DFT results

compound & space group & case & method & result \\
\hline
orthorhombic ScNiAl (010) surface & Cmcm & nonmagnetic calculation & DFT-r2SCAN & WF 3.57 eV \\
rhombohedral MgGe2W3O12 & R-3c & - & DFT-r2SCAN & cell volume per atom 15.5 Å^3/atom \\
KThIr3Si2B & P4/nmm & - & r2SCAN+rVV10 & total magnetic moment per atom 0.00 μB/atom \\
tetragonal LiMg3VSi3P8 & P-4 & - & DFT-r2SCAN & mass density 2.31 g cm⁻³; cohesive energy of the solid 3.73 eV per atom \\